mBEEF predicts that Ta₃GeN (#63) has a D(E) averaged from about 0.4 eV below to about 0.4 eV above EF of 0.420 states/eV per atom.